{"formula": "bare W(110)", "case": "reaction [CH3O3S]* + HfCl4 → Cl* + [CH3O3S]HfCl3* at a full inhibitor layer of methanesulfonic acid (bound by MeSO3H → CH3SO3* + ½ H2; 6.1 per nm²), less one molecule per cell,, 1.48 nm² cell", "xc": "r²SCAN+rVV10", "remark": "an unconfirmed saddle", "atoms-in-molecules (AIM) charge of the reacting W atom at the transition state [e]": 0.07, "atoms-in-molecules (AIM) charge of the reacting O atom at the transition state [e]": -1.39, "atoms-in-molecules (AIM) charge of the reacting Hf atom at the transition state [e]": 2.57, "atoms-in-molecules (AIM) charge of the reacting Cl atom at the transition state [e]": -0.69}